First-principles data

According to r²SCAN-D4//ωB97X-D3(BJ), the gas-phase dissociative ionization e⁻ + LaCl3(NCMe) → LaCl3 + MeCN⁺ + 2 e⁻ (NCMe: acetonitrile) (remark: not checked against measurements) has a minimum energy thermochemically required for the reaction at 0 K of 12.80 eV.
At the r²SCAN+rVV10 level, the reaction O-[C4H12NSi]* + Ru(EtCp)(dmpd) → O-Ru(EtCp)* + [C4H12NSi]dmpd (Ru(EtCp)(dmpd) = (2,4-dimethylpentadienyl)(ethylcyclopentadienyl)ruthenium) at a full inhibitor layer of bis(dimethylamino)dimethylsilane (bound by SiMe2(NMe2)2 + H* → SiC4H12N* + C2H7N; 0.7 per nm²) on methyl-terminated amorphous SiO2 with residual OH (2.8 Si-CH3 and 1.4 OH per nm²), a model of SiOCH (A = 1.45 nm² per cell) (remark: one patch of a glass that a learned potential made; the slab may have a lower form) shows a d_TS(Si–C), reacting atoms of 2.36 Å, a d_TS(Ru–O), reacting atoms of 3.17 Å, a d_TS(Si–O), reacting atoms of 1.84 Å, a shortest of 5 reacting Ru–C distances in the TS geometry of 2.15 Å and a reacting Ru-C distance at the transition state, longest of 5 of 3.53 Å.